Computed values

intermetallic MnNi6Al [#123] by r2SCAN -> E_form -0.3 eV/atom
ordered Ga0.125Al0.875N [#8] by HSE06 -> E_form -1.4 eV/atom
rock-salt ZrSe [#225], without spin polarization by r2SCAN -> E_form -1.2 eV/atom
KSrDyWO6 [#216] by r2SCAN+rVV10 -> E_form -3.0 eV/atom
magnesium mercury sulfide Mg2HgS3 [#9] by r2SCAN+rVV10 -> E_form -1.2 eV/atom
beryllium molybdenum oxide Be15MoO16 [#121] by r2SCAN -> E_form -2.7 eV/atom
Ca3ScGaSi3O12 [#206] by r2SCAN+U -> E_form -3.3 eV/atom
cadmium zinc oxide CdZn2O3 [#9] by r2SCAN -> E_form -1.5 eV/atom